crystal, case, functional, remark, ΔE_seg of Y from the middle of the slab (favorable if < 0) [eV per Y]
"slab model of the orthorhombic Pca21 HfO2 (010) surface (free-standing, 6 cation layers)", "polar axis c, 2×1 cell, bare, doped with 2 Y for Hf and 1 O vacancy per 53 Å² cell, dopants in the outermost cation layer at the face with the higher vacuum level before doping", PBEsol on r2SCAN+rVV10 geometries, the same calculation in r2SCAN+rVV10 missed its lab check; includes the doped film's leaving its phase with the dopants in the middle, 0.313